DFT results

Compound & Space group & System & Theory & Remark & Result \\
\hline
hexagonal ordered LaTe$_{0.5}$S$_{0.5}$ & #194 & - & hybrid DFT (HSE06) & - & volume 29 Å³/atom \\
trigonal F$_6$Tl$_2$Zr & #164 & (0001) in-plane biaxial strain of +3% & DFT (r2SCAN) & - & relative permittivity ε$_r$ (electronic contribution, averaged over directions) 2.848; long-wavelength index of refraction (isotropic average) 1.688; refractive index difference n$_e$ − n$_o$ -0.039 \\
tetragonal NO$_2$SrTa & #108 & - & hybrid DFT (HSE06) & - & elastic-constant Debye temperature T$_D$ 501.7 K \\
monoclinic MoS$_4$Ti & #6 & - & PBEsol+DMFT & - & theoretical bandgap 0.0 eV \\
hexagonal Ti$_2$Zn & #189 & - & hybrid DFT (HSE06) & doubtful: it relaxed to a cell whose proportions differ from the given one's by over 8% & bulk elastic modulus 113 GPa \\
tetragonal ordered Li$_{0.5}$Na$_{0.5}$AlS$_2$ & #82 & - & DFT-PBEsol & - & volume 21 Å³/atom \\
Ge5Si3 & Cm & -1% biaxial strain in the (010) plane & DFT-PBEsol & - & energy relative to the unstrained structure 2.443 meV/atom; mean in-plane stress (negative in compression) -1.830 GPa \\
hexagonal zirconium monoxide & #189 & - & BEEF-vdW & - & density of states within about 0.2 eV of the Fermi energy 0.041 states/eV per atom \\